DFT results

Formula  System  Functional  Mean distance from Li to 3 N neighbours (for the defect's Li) [Å]
wurtzite GaN  Li–Mn complex (Li_Ga–Mn_Ga), charge state -1, Cs symmetry  HSE06 at r²SCAN's lattice  2.008